Simulation summary

tetragonal Y2Rh5P2 (space group P4/mmm) by PET-OMat-S (machine-learned potential) -> lowest Γ-point phonon frequency excluding acoustic modes (imaginary reported as negative) 94.33 cm^-1
tetragonal Hf2MoPt (space group P4/mmm) by HSE -> lowest Γ-point phonon frequency excluding acoustic modes (imaginary reported as negative) 71.81 cm^-1
Cu8In2Sb (space group C2/m) by SevenNet-0 (machine-learned potential) (remark: doubtful) -> lowest Γ-point phonon frequency excluding acoustic modes (imaginary reported as negative) -29.52 cm^-1
orthorhombic Cs2MgClI3 (space group Immm) by PET-OMat-S (machine-learned potential) -> lowest Γ-point phonon frequency excluding acoustic modes (imaginary reported as negative) 25.76 cm^-1
triclinic C4H12F4O2S2Sn2 (space group P-1), at 3 GPa by r2SCAN+D3(BJ) -> lowest Γ-point phonon frequency excluding acoustic modes (imaginary reported as negative) 64.02 cm^-1
triclinic C12H10N2Te2 (space group P1), at 1.5 GPa by PET-OMAD-S+D3(BJ) (machine-learned potential) -> lowest Γ-point phonon frequency excluding acoustic modes (imaginary reported as negative) 58.23 cm^-1
Ca8Pd (space group Fm-3m) by GGA-PBEsol -> lowest Γ-point phonon frequency excluding acoustic modes (imaginary reported as negative) 65.25 cm^-1
PbZn2O3 (space group Immm) by GGA-PBEsol -> lowest Γ-point phonon frequency excluding acoustic modes (imaginary reported as negative) -147.3 cm^-1, direction-averaged optical dielectric constant 7.092, static refractive index n(0) averaged over directions 2.663
monoclinic AlCu5 (space group P2/m) by SevenNet-l3i5 (machine-learned potential) -> lowest Γ-point phonon frequency excluding acoustic modes (imaginary reported as negative) 86.64 cm^-1
tetragonal XeF2 (space group I4/mmm), at 8 GPa by rVV10 -> lowest Γ-point phonon frequency excluding acoustic modes (imaginary reported as negative) 193.4 cm^-1
COTe (space group R3m), +2% uniaxial strain along [11-20] by r2SCAN+D3(BJ) (remark: doubtful: the differences between the cells may be largely numerical noise or rounding) -> lowest Γ-point phonon frequency excluding acoustic modes (imaginary reported as negative) 73.51 cm^-1
orthorhombic Sc3ZnO (space group Cmcm) by GGA-PBEsol -> lowest Γ-point phonon frequency excluding acoustic modes (imaginary reported as negative) 110.4 cm^-1
KPb2F5 (space group I4/mmm) by r2SCAN+rVV10 -> lowest Γ-point phonon frequency excluding acoustic modes (imaginary reported as negative) 59.28 cm^-1
triclinic C10H5ClF2As2OS (space group P-1) by rVV10 -> lowest Γ-point phonon frequency excluding acoustic modes (imaginary reported as negative) 20.16 cm^-1
cubic NbMnFeGa (space group P-43m) by GGA-PBEsol -> lowest Γ-point phonon frequency excluding acoustic modes (imaginary reported as negative) 147.5 cm^-1
cubic Ru7Ni (space group Fm-3m) by GGA-PBEsol -> lowest Γ-point phonon frequency excluding acoustic modes (imaginary reported as negative) 101.1 cm^-1
cubic MgV3N (space group Pm-3m) by PET-OMat-S (machine-learned potential) -> lowest Γ-point phonon frequency excluding acoustic modes (imaginary reported as negative) 121.2 cm^-1
LaCuOS (space group P4/nmm) by GGA-PBEsol -> lowest Γ-point phonon frequency excluding acoustic modes (imaginary reported as negative) 68.37 cm^-1, direction-averaged optical dielectric constant 7.663, static refractive index n(0) averaged over directions 2.768
tetragonal LuFeC2 (space group P4/nmm) by GGA-PBEsol -> lowest Γ-point phonon frequency excluding acoustic modes (imaginary reported as negative) 93.35 cm^-1
monoclinic C22H14N2 (space group P21/c), at 1 GPa by r2SCAN+D3(BJ) -> lowest Γ-point phonon frequency excluding acoustic modes (imaginary reported as negative) 45.49 cm^-1
CuIn3Sb2Te2 (space group P-4m2) by PET-OMAD-S (machine-learned potential) -> lowest Γ-point phonon frequency excluding acoustic modes (imaginary reported as negative) 37.79 cm^-1
tetragonal Sc4LiAg3 (space group P4/mmm) by HSE -> lowest Γ-point phonon frequency excluding acoustic modes (imaginary reported as negative) 60.90 cm^-1
ZnSiN2 (space group R-3m) by PET-OMAD-S (machine-learned potential) -> lowest Γ-point phonon frequency excluding acoustic modes (imaginary reported as negative) -62.60 cm^-1
orthorhombic ordered CdSnS0.5Te1.5 (space group Pmmm) by PET-OMAD-S (machine-learned potential) -> lowest Γ-point phonon frequency excluding acoustic modes (imaginary reported as negative) -59.72 cm^-1